Simulation summary

tetragonal Ca2RhN2 (space group I4/mmm), (001) slab, 12.2 Å thick; PBEsol; surface energy σ 0.87 J/m^2
tetragonal silica (space group I-42d), Mg_Si, sublattice concentration 1/16; r2SCAN (remark: doubtful); ΔE_sub 7.40 eV